Computed values

r2SCAN shifted to the HSE06 gap run on rhombohedral O12Sc6W (R-3) finished: refractive index at long wavelengths = 2.12, electronic permittivity = 4.51, refractive index at 589 nm = 2.18, birefringence at long wavelengths = 0.037, birefringence at 589 nm = 0.038, Abbe number = 29